First-principles data

Compound & Symmetry & Case & Method & Remark & Result \\
\hline
MoO2Cl2 adsorbed on Si(100)-(2×1), with one H on each dimer atom & - & coverage 0.85 per nm², intact & r2SCAN+rVV10 & at best metastable, as a reacted form is lower in r2SCAN+rVV10 & d$_{min}$(Mo_ads···H_surf), nonbonded 2.60 Å; largest change in Mo–Cl bond distance upon adsorption 0.014 Å; largest change in Mo–O bond distance upon adsorption 0.011 Å \\
InGaZnO4 & P2/m & Sn on In's site next to a vacancy of In, Ga and Zn ordered in rows, charge -1, spin 1/2, on the In site with 6 O at a mean 2.19 Å and the In site with 6 O at a mean 2.19 Å, about C1 symmetry, nucleus: In with 6 O at 2.14 to 2.22 Å, 5.07 Å from the atom with the most spin & PBEsol on HSE06 geometries & - & integrated spin magnetization in the atom's Voronoi volume 0.000 electrons \\
amorphous indium gallium zinc oxide with an atomic ratio of In:Ga:Zn = 3:1:2 & - & In atom (with a share of the trapped electrons; neighbours O at 2.11, 2.17 and 2.30 Å; nearest metal In at 2.82 Å; 3.38 Å from the defect) at interstitial H (charge -1; as a hydroxyl; nearest metals Zn at 2.2 Å, In at 2.5 Å, In at 2.7 Å, Ga at 3.3 Å and Ga at 3.3 Å) & r2SCAN ΔSCF & not checked against measurements; a learned potential made the glass; the structure isn't a minimum in HSE06; it may ionize in a larger cell; metals trap two of the electrons, and in HSE06 such forms are almost never as stable as charge +1; includes a lasting rearrangement of the glass; without the cell's charged background, about 0.2 eV higher per unit of positive charge & In 3d core-level shift (CLS) from the mean In binding energy in the pristine film 0.01 eV \\
pristine Mo(110) & - & Cl atom (in ClH2Si; bonded to Si) of the adsorbed product of the step SiH2Cl2 → SiH2Cl* + Cl*, at a coverage of 0.89/nm² & r2SCAN on r2SCAN+rVV10 geometries & the product may have lower forms & ground-state QTAIM charge of Cl -0.74 e; q$_{Bader}$(Cl) with the core hole (hole charge included) -0.06 e; adsorbate's uptake of Bader electrons in response to core ionisation (overstates the charge transfer) 0.70 \\
Ti(NH)Br$_{3}$(ad) → Ti(HBr)NBr$_{2}$(ad) on TiN(100) (N/Ti-terminated) & - & - & harmonic transition-state theory on rev-vdW-DF2 & this method missed its lab check on barriers; a bond is so stretched that an adsorbate may be little more than its pieces & log10 of the reverse rate constant in s⁻¹ at 300 °C 11.1 \\
the reaction Rh(CH2CHCH2)2(CH2CHCH)* → Rh(CH2CHCH2)2* + CH2CHCH* on Si-terminated MnP-type RhSi(011) (axes b < a < c) & - & - & rev-vdW-DF2 & this method puts whole depositions too far uphill & reaction energy with each species adsorbed separately -0.74 eV \\
gaseous TiCp2 & - & name: bis(cyclopentadienyl)titanium & r2SCAN-D4//ωB97X-D3(BJ) & not checked against measurements & ionisation energy (vertical) 5.90 eV; adiabatic ionisation potential (AIP) 5.73 eV \\
Σ37 (743)[-111] symmetric tilt grain boundary in bcc W & - & - & GGA-PBEsol & the same calculation in r2SCAN missed its lab check; may depend on the cell's size & E$_{GB}$ 1.944 J/m2 \\
one Sc atom on free-standing pristine monolayer 1H-WS2 & - & - & r2SCAN+rVV10 & not checked against measurements; assumes that the spin changes freely & through-plane migration barrier across the sheet from the landing site 3.88 eV \\
β1-Ni$_{3}$Si & - & - & r2SCAN + Boltzmann transport with electron-phonon scattering & this method missed its lab check on Hall coefficients for a constant mean free path & ordinary low-field Hall coefficient R$_{H}$ at 295 K (negative for electrons) -8.66 ×10⁻¹⁰ m³/C; μ$_{Hall}$ (T = 295 K, e-ph scattering only) 25 cm² V⁻¹ s⁻¹ \\
gaseous W(C2Me2)(CO)4 & - & name: (2-butyne)tetracarbonyltungsten & ωB97M-V without VV10//ωB97X-D3(BJ) & not checked against measurements & mean electronic polarisability at zero frequency 23.7 Å^3 \\
a-SiCN:H with 39 at.% H (modeled as Si$_{36}$N$_{22}$C$_{28}$H$_{54}$) & - & reaction Si-C + CH3OH → Si-OCH3 + H-C of one molecule with one Si-C bond, at one 1.92 Å Si–C linkage selected for a low-energy saddle point, target Si bonded to 2 N and 2 C, leaving C to 1 H and 3 Si, with Si–C–X angles of 93°, 102° and 146° & r2SCAN+rVV10 & the glass is a bond-switching model & ZPE(pre-reaction complex) − ZPE(free molecule) − ZPE(empty glass) 0.02 eV; change in zero-point energy from the isolated gas molecule and empty glass to the transition state -0.08 eV; ZPE(products) − ZPE(free reactant molecule) − ZPE(empty glass) 0.08 eV \\
m-HfO$_{2}$ & - & Mo interstitial (Mo$_\text{i}$), total magnetic moment 0 μB for q = +6 and 1 μB for q = +5 & HISS & an unsure charge correction; such values missed their lab check & vertical luminescence energy for conduction-band electron capture, initial defect charge +6 5.07 eV \\
splitting of the silicon–nitrogen bond of SiF$_{2}$-NH in the SiF$_{2}$NH(SiH$_{2}$NH)$_{2}$ ring, a molecular model of silicon nitride, on reaction with HF$_{2}$⁻ in water & - & associative pathway, 3 additional explicit waters, etchant concentration 1 mol/L & PBE0-D3(BJ)/SMD//B3LYP-D4 & this method missed its lab check & G(reactant complex) − G(separated reactants) at 25 °C 27.1 kJ/mol; relative Gibbs energy of TS1 (Si-F bond forming and H transfer, 25 °C, separated reactants taken as zero) 53.3 kJ/mol; free energy of intermediate 1 (adduct) at 25 °C with respect to the separated reactants 22.0 kJ/mol; Gibbs energy change from the separated reactants to transition state 2 (formation of the Si–O bond accompanied by hydrogen transfer) at 25 °C 69.2 kJ/mol; G$_{rel}$ of intermediate 2 (adduct, 25 °C, reference: reactants at infinite separation) 6.6 kJ/mol; free energy of the third transition state (Si-N bond breaking with hydrogen transfer) with respect to the isolated reactants at 25 °C 18.7 kJ/mol \\
SiMe3(OMe) adsorbed on 4H-SiC(0001), with one OH on each top Si atom & - & 1.02 intact molecules per nm² & ωB97M-V//r2SCAN+rVV10 & not checked against measurements; an idealized termination & adsorbate binding energy E$_{b}$ (more negative = stronger binding) -0.59 eV \\
the gas-phase ligand exchange RuF5 + SiH2Cl2 → RuHF4 + SiHCl2F & - & - & transition-state theory with Eckart tunneling on PW6B95-D3(BJ)//ωB97X-D3(BJ) & not checked against measurements; overstated, as the saddle lies below the reactants & log10(k$_{∞}$/cm³ molecule⁻¹ s⁻¹) at 100 °C -9.6; log10(k$_{∞}$/cm³ molecule⁻¹ s⁻¹) at 200 °C -9.9; log10(k$_{∞}$/cm³ molecule⁻¹ s⁻¹) at 300 °C -10.6; log10(k$_{∞}$/cm³ molecule⁻¹ s⁻¹) at 400 °C -11.2 \\
hydroxyl-terminated monoclinic-phase ZrO$_{2}$($\bar{1}$11) carrying 4.5 bridging OH groups per nm², after 0.8 OH groups per nm² were each replaced by one Cl & - & reaction OH(surface) + HCl(g) → Cl(surface) + H2O(g), surface unit cell of 1.33 nm² & HSE06//r2SCAN+rVV10 & not checked against measurements & mean energy change of the reaction on going from zero to this coverage -0.65 eV \\
single Ru atom adsorbed on the pristine β-Si$_{3}$N$_{4}$(0001) surface & - & - & rev-vdW-DF2 & the same calculation in r2SCAN+rVV10 missed its lab check on barriers; assumes that the spin changes freely along the path; the surface is metastable, as it has a lower form & adatom migration barrier for hopping in the most favorable direction 2.181 eV \\
amorphous indium gallium zinc oxide with an atomic ratio of In:Ga:Zn = 4:2:3 & - & H atom (neighbours Ga at 1.68 Å (which has 4 O), In at 1.94 Å (5 O); nearest O at 2.56 and 2.64 Å) at an O vacancy holding one H (charge -1; as H on metal; the missing O was bonded to 2 In and 1 Ga; nearest metals Ga at 1.7 Å, In at 2.1 Å, Zn at 2.7 Å, In at 3.4 Å and Zn at 3.5 Å) & LAK on r2SCAN geometries & such values missed their lab check, which had only other elements; a learned potential made the glass; it may ionize in a larger cell; metals trap two of the electrons, and in HSE06 such forms are almost never as stable as charge +1; includes a lasting rearrangement of the glass & NQCC C_Q for ²H 0.071 MHz; EFG asymmetry parameter η 0.17 \\
rutile SnO$_{2}$ & P4$_{2}$/mnm, tetragonal & Ga interstitial migration, path: the lowest for long-range travel along one line, charge +3 & r²SCAN & not checked against measurements & energy barrier to migration with the cell volume changed hydrostatically by -1.5% 0.165 eV; energy barrier to migration with the cell volume changed hydrostatically by +1.5% 0.081 eV; activation energy for migration under -2% biaxial strain in the (001) plane 0.164 eV; activation energy for migration under +2% biaxial strain in the (001) plane 0.081 eV; diffusion barrier for the most favourable orientation under uniaxial [100] loading, strain -1% 0.205 eV; diffusion barrier for the most favourable orientation under uniaxial [100] loading, strain +1% 0.197 eV \\
zinc blende AlAs & F$\bar{4}$3m, cubic & In on the Al site (In$_\text{Al}$), neutral defects at 1e20 cm⁻³ & r2SCAN + T-matrix and Boltzmann transport & this method missed its lab check & mean inverse phonon lifetime at 0.5 THz from the defect mass difference alone 0.023 ns⁻¹; mean inverse phonon lifetime at 1 THz from the defect mass difference alone 0.48 ns⁻¹; mean inverse phonon lifetime at 1.5 THz from the defect mass difference alone 4.5 ns⁻¹; mean inverse phonon lifetime at 2 THz from the defect mass difference alone 43 ns⁻¹; mean inverse phonon lifetime at 3 THz from the defect mass difference alone 44 ns⁻¹; mean inverse phonon lifetime at 4 THz from the defect mass difference alone 29 ns⁻¹ \\
aqueous cleavage of the Si-O bond of Si(OH)3-OAs(OH)2 (a cluster model of arsenic-doped oxide) by F⁻ & - & associative pathway, 3 additional explicit waters, etchant concentration 1 mol/L & PBE0-D3(BJ)/SMD//B3LYP-D4 & this method missed its lab check & G(reactant complex) − G(separated reactants) at 25 °C 2.9 kJ/mol; activation free energy from the separated reactants to the first transition state (Si–F bond formation) at 25 °C 44.4 kJ/mol; relative Gibbs energy of the intermediate adduct (25 °C, separated reactants taken as zero) 27.1 kJ/mol; G(TS2) − G(separated reactants) for the Si–O bond-breaking step at 25 °C 42.0 kJ/mol; ΔG of the product complex vs. separated reactants (25 °C) 16.1 kJ/mol \\
EI fragmentation SiCl$_{3}$(NH$_{3}$) + e⁻ → [NH$_{3}$]⁺ + SiCl$_{3}$ + 2e⁻ (gas phase) & - & - & CCSD(T)//ωB97X-D3(BJ) & not checked against measurements & 0 K thermochemical limit for the reaction 10.40 eV \\
bare diamond(100), with symmetric dimers (2×1) & - & surface unit cell of 1.01 nm² & r2SCAN+rVV10 & r2SCAN+rVV10's magnetism here may be an artefact & valence band maximum of the slab relative to vacuum -5.97 eV; E$_{LUMO}$ − E$_{vac}$ of the slab -4.09 eV \\
HfZrO4 & P-1 & Mg on Hf's site, an ordered alloy & HSE & this charge state isn't settled & nearest-neighbour distance d$_{NN}$ of Mg (neighbour: O), charge +2 1.99 Å; off-center distance of the Mg dopant, charge state +2 0.35 Å; nearest-neighbour distance d$_{NN}$ of Mg (neighbour: O), charge +1 2.03 Å; off-center distance of the Mg dopant, charge state +1 0.44 Å; nearest-neighbour distance d$_{NN}$ of Mg (neighbour: O), charge 0 2.04 Å; off-center distance of the Mg dopant, charge state 0 0.24 Å \\
saddle point of the gas-phase CH$_{3}$CH$_{2}$OH + Si(OCH$_{3}$)(OSiH$_{3}$)$_{3}$ → Si(OH)(OSiH$_{3}$)$_{3}$ + CH$_{3}$CH$_{2}$OCH$_{3}$ reaction & - & singlet path; second reactant: a molecular model of a methoxy group; surface modeled: silica & ωB97X-D3(BJ) & - & unsigned imaginary frequency ν$_{i}$ 689 cm⁻¹; Hirshfeld group charge Q of the atoms originating from the first reactant 0.10 e \\
the gas-phase dissociative electron attachment e⁻ + SnCl4(OMe2) → SnCl3(OMe2)⁻ (as loosely held pieces) + Cl & - & - & r2SCAN-D4//ωB97X-D3(BJ) & not checked against measurements & 0 K thermochemical limit for the reaction -0.39 eV \\
H⁻ formation from gaseous SnH$_{2}$F by electron-induced ion-pair dissociation, leaving SnHF⁺ & - & - & B2GP-PLYP-D3(BJ)//ωB97X-D3(BJ) & not checked against measurements & 0 K thermochemical limit for the reaction 10.26 eV \\
amorphous Al$_{2}$O$_{3}$ surface with an OH density of 7.2 nm⁻² & - & reaction [C4H10N]* + MoO2Cl2 → Cl* + [C4H10N]MoO2Cl at a full inhibitor layer of butylamine (bound by BuNH2 + OH* → C4H10N* + H2O; 3.6 per nm²), 1.11 nm² surface unit cell & HSE06-D3(BJ)//r2SCAN+rVV10 & not checked against measurements; one patch of a glass that a learned potential made; the separated products may be too high; the slab has a lower form & overall energy change of reaction from isolated reactants to isolated products -0.19 eV \\
gaseous SbCl2(NCO) & - & name: dichloro(isocyanato)antimony & r2SCAN-D4//ωB97X-D3(BJ) & not checked against measurements & ionisation energy (vertical) 10.47 eV; adiabatic ionisation potential (AIP) 10.01 eV; vertical electron affinity 0.54 eV; adiabatic electron affinity 2.01 eV; vertical detachment energy (VDE) of the anion 3.48 eV \\
reaction star-C4* → CCC* + C* on Ni-terminated δ-Ni2Si(100) (axes b < a < c) & - & star-C4: three bare carbon atoms around a fourth & optB88-vdW//rev-vdW-DF2 & not checked against measurements; the surface itself rearranges & reaction energy with each species adsorbed separately -0.03 eV \\
low quartz (SiO$_{2}$) & - & C interstitial (C$_\text{i}$), charge -1, spin 1/2, about C1 symmetry, nucleus: O with 2 Si at 1.61 to 1.63 Å, 2.87 Å from the atom with the most spin, the higher in isotropic coupling's size of 2 such & PBEsol on HSE06 geometries & - & ¹⁷O Fermi contact term -6.07 MHz; b(¹⁷O) in A∥ = a + 2b -3.45 MHz; nuclear quadrupole coupling constant of ¹⁷O -4.77 MHz; integrated spin magnetization in the atom's Voronoi volume 0.022 electrons \\